Calculated properties

When CH2CNC on Co(0001) is calculated with rev-vdW-DF2 (remark: this method missed its lab check), the formation energy relative to CH4(g), NH3(g) and H2(g) is 4.73 eV.